According to PBEsol, the [1-10] step on the (110) surface of RuAl (#221) (unreconstructed, one layer high, from the vicinal (5 5 -1) surface with terraces 14.9 Å wide, second lowest-energy edge termination in PBEsol at midway chemical potentials, whose least coordinated atom is Ru with 7 neighbours, with 0.5 fewer Al atoms per period than the crystal and its terraces would have, for the Al atom with 9 neighbours within 3.09 Å) has a displacement Δz from the ideal bulk site along the outward normal of the vicinal surface of 0.02 Å and an average relative bond-length change Δd/d_bulk of -0.4 %.
At the PBEsol level, a step running parallel to [011] on Al-terminated (100) terraces of NiAl (#221) (unreconstructed, one layer high, from the vicinal (3 -1 1) surface with terraces 6.1 Å wide, lowest-energy edge termination in PBEsol at midway chemical potentials, whose least coordinated atom is Al with 7 neighbours, with 1 fewer Al atom per period than the crystal and its terraces would have, for the Al atom with 10 neighbours within 2.98 Å) shows a displacement Δz from the ideal bulk site along the outward normal of the vicinal surface of 0.05 Å and an average relative bond-length change Δd/d_bulk of 0.3 %.
According to PBEsol, the close-packed step with a triangular microfacet (type B) between (111) terraces of Ir (#225) (unreconstructed, one layer high, from the vicinal (775) surface with terraces 14.9 Å wide, for the Ir atom with 11 neighbours within 3.25 Å) has a displacement Δz from the ideal bulk site along the outward normal of the vicinal surface of 0.08 Å, an average relative bond-length change Δd/d_bulk of 0.3 % and an εd − EF (occupied states only) of -3.54 eV.
According to PBEsol, the close-packed step with a triangular microfacet (type B) between (111) terraces of Cu (#225) (unreconstructed, one layer high, from the vicinal (775) surface with terraces 13.8 Å wide, mean over the Cu atoms with 9 neighbours within 3.03 Å) has a displacement Δz from the ideal bulk site along the outward normal of the vicinal surface of -0.02 Å, an average relative bond-length change Δd/d_bulk of -0.5 % and an εd − EF (occupied states only) of -2.59 eV.
At the PBEsol level, the loosely packed step along the [1-100] direction on the (0001) facet of Ru (#194) (unreconstructed, one layer high, from the vicinal (1 1 -2 11) surface with terraces 7.4 Å wide, mean of two alternating steps, mean over the Ru atoms with 6 neighbours within 3.15 Å) shows a displacement Δz from the ideal bulk site along the outward normal of the vicinal surface of -0.17 Å, an average relative bond-length change Δd/d_bulk of -3.2 % and an εd − EF (occupied states only) of -2.45 eV.
At the PBEsol level, the step along [001] on the (110) surface of MoSi2 (C11b structure, unreconstructed, one layer high, from the vicinal (310) surface with terraces 4.5 Å wide, mean over the Si atoms with 8 neighbours within 3.13 Å) shows a displacement Δz from the ideal bulk site along the outward normal of the vicinal surface of -0.05 Å and an average relative bond-length change Δd/d_bulk of -1.4 %.
At the PBEsol level, the step along [1-10] on the (110) surface of Mo (Im-3m) (unreconstructed, one layer high, from the vicinal (3 3 -2) surface with terraces 4.7 Å wide, for the Mo atom with 9 neighbours within 3.25 Å) shows a displacement Δz from the ideal bulk site along the outward normal of the vicinal surface of -0.14 Å, an average relative bond-length change Δd/d_bulk of -2.6 % and an εd − EF (occupied states only) of -2.42 eV.
According to r²SCAN, the Rh (110) surface (#225) (16.1 Å slab, relaxed in the 1×1 cell, cut between atomic planes 1.34 Å apart, for the outermost Rh atom) (remark: r2SCAN probably overstates the clean faces' magnetism) has a vertical shift from the bulk lattice site (positive towards the vacuum) of -0.11 Å, a lateral displacement relative to the bulk-terminated position of 0.00 Å, a Bader effective charge Q of -0.02 e, a closest Rh–Rh separation of 2.595 Å and an atomic magnetic moment of 0.80 μ_B.
At the PBEsol level, the close-packed step with a triangular microfacet (type B) between (111) terraces of CoSi2 (fluorite structure, unreconstructed, terrace ending in a whole Si-Co-Si layer, one layer high, from the vicinal (110) surface with terraces 4.3 Å wide, lowest-energy edge termination in PBEsol at midway chemical potentials, whose least coordinated atom is Co with 6 neighbours, stoichiometric, mean over the Si atoms with 7 neighbours within 2.76 Å) shows a displacement Δz from the ideal bulk site along the outward normal of the vicinal surface of -0.05 Å and an average relative bond-length change Δd/d_bulk of -0.8 %.
According to PBEsol, the A-type step on the (111) surface of NiSi2 (fluorite structure, unreconstructed, terrace ending in a whole Si-Ni-Si layer, one layer high, from the vicinal (113) surface with terraces 5.5 Å wide, lowest-energy edge termination in PBEsol at midway chemical potentials, whose least coordinated atom is Si with 5 neighbours, stoichiometric, for the Si atom with 5 neighbours within 2.80 Å) has a displacement Δz from the ideal bulk site along the outward normal of the vicinal surface of -0.11 Å and an average relative bond-length change Δd/d_bulk of -1.9 %.
According to PBEsol, the A-type step on the (111) surface of Pt (#225) (unreconstructed, one layer high, from the vicinal (557) surface with terraces 13.6 Å wide, for the Pt atom with 10 neighbours within 3.32 Å) has a displacement Δz from the ideal bulk site along the outward normal of the vicinal surface of 0.19 Å, an average relative bond-length change Δd/d_bulk of 1.1 % and an εd − EF (occupied states only) of -2.76 eV.
According to r²SCAN, the Al3Sc (110) surface (#221) (L12 structure, 17.3 Å slab, relaxed in the 1×1 cell, cut between atomic planes 1.44 Å apart, with Al and Sc outermost on one side and Al on the other, on the side cut with Al and Sc outermost, for the outermost Sc atom) has a vertical shift from the bulk lattice site (positive towards the vacuum) of 0.03 Å, a lateral displacement relative to the bulk-terminated position of 0.00 Å, a Bader effective charge Q of 1.27 e and a closest Sc-Al contact of 2.867 Å.
At the PBEsol level, the [010] step on the (100) surface of TiN (#225) (unreconstructed, one layer high, from the vicinal (601) surface with terraces 12.6 Å wide, mean over the N atoms with 5 neighbours within 2.53 Å) shows a displacement Δz from the ideal bulk site along the outward normal of the vicinal surface of 0.04 Å and an average relative bond-length change Δd/d_bulk of -0.2 %.